Calculated properties

crystal & space group & case & method & result \\
\hline
ordered W$_{0.5}$Mo$_{0.5}$O$_3$ & P2$_1$ & -3% (001) biaxial strain, out-of-plane dimension fixed & PET-MAD-S 1.6 (machine-learned potential) & strain energy per atom 14.38 meV/atom; mean biaxial stress (tension positive) -6.287 GPa \\
Ba$_2$LaTaO$_6$ & R$\bar{3}$ & under uniaxial strain of -1.5% in the [0001] direction & PET-OMAD-S (machine-learned potential) & strain energy per atom 1.394 meV/atom; stress along the uniaxial loading direction (positive for tension) -1.951 GPa \\
rock-salt LaAs & Fm-3m & -3% biaxial strain in the (001) plane, other dimensions held & DFT (PBEsol) & strain energy per atom 34.66 meV/atom; mean biaxial stress (tension positive) -6.949 GPa \\
MnTe (manganese monotelluride) & P6$_3$/mmc & shear strain of +1.12% between the [0001] and [11$\bar{2}$0] directions & MACE-MPA-0 (machine-learned potential) & strain energy per atom 0.234 meV/atom; τ 0.280 GPa \\
Cd3Hg3Zn2Se8 & Cmm2 & +2.4% biaxial strain in the (001) plane, other dimensions held & DFT (r2SCAN) & strain energy per atom 10.72 meV/atom; mean biaxial stress (tension positive) 2.476 GPa \\
CaZn$_2$ & P6/mmm & +2% (0001) biaxial strain, out-of-plane dimension fixed & MACE-MPA-0 (machine-learned potential) & strain energy per atom 5.821 meV/atom; mean biaxial stress (tension positive) 2.043 GPa \\
Ga3AlAs4 & P3m1 & +3.6% uniaxial strain along [0001] & DFT (r2SCAN) & strain energy per atom 13.34 meV/atom; stress along the uniaxial loading direction (positive for tension) 5.193 GPa \\
NiCu$_2$Al & Cmmm & biaxial ε$_∥$ = -1.5%, (010) plane & PET-OMat-S (machine-learned potential) & strain energy per atom 1.198 meV/atom; mean biaxial stress (tension positive) -1.133 GPa \\